Calculated properties

crystal & symmetry & system & theory & remark & result \\
\hline
rhombohedral NiPd(11-20) & R-3m, #166 & 5.3 Å thin film & DFT (PBE) & - & net spin moment 0.57 μB per atom \\
tetragonal Ti2AgCu(1 1 0) & P4mm, #99 & 8.9 Å thin film & DFT-LDA & doubtful: it includes the strain energy of another functional's geometry & γ_surf 2.03 J/m² \\
cubic CuNi11Al4 & Pm-3m, #221 & - & r2SCAN meta-GGA & - & enthalpy of formation -0.36 eV/atom \\
zinc-blende GaSb & F-43m & neutral Ga vacancy, 32-atom cell, Ga-rich & SevenNet-l3i5 (machine-learned potential) & - & E_form 1.10 eV \\
orthorhombic In2Ga2TeSe3 & Fmm2, #42 & - & DFT (PBEsol) & - & average distance from Te to its 2 nearest neighbors 2.637 Å \\
ZnGeN2 & P21/c & (010) surface, 15.9 Å film & DFT-LDA & - & electron affinity 4.55 eV \\
fluorite-type PtSn2 & - & neutral vacant Sn site (Va_Sn), supercell size: 24 atoms & DFT (PBEsol) & doubtful & electronic density of states near the Fermi level (within about 0.4 eV) 0.387 states/eV per atom \\
monoclinic Ge2Sb2Te5 (GST-225) & Cm, #8 & (0 1 0) surface, 6.0 Å thin film & DFT (PBEsol) & - & ionisation energy 4.35 eV \\